At the DFT (PBEsol) level, Zn4MgS3Se2 (space group R3m) shows a mean electron effective mass of 0.15 m_e. At the DFT-LDA level, CaZn2As2 (space group P-3m1) (-1% biaxial strain in the (0001) plane) (remark: doubtful) shows a mean electron effective mass of 0.21 m_e.